With ωB97X-D3(BJ), we obtain for the gas-phase abstraction TS for SiCl(CH3)3 + Br → SiCl(CH2)(CH3)2 + HBr (reaction path with spin multiplicity 2) a C-H distance (breaking bond) of 1.81 Å, a C-H Mayer bond order (breaking bond) of 0.16, a Br-H distance (forming bond) of 1.47 Å and a Br-H Mayer bond order (forming bond) of 0.86.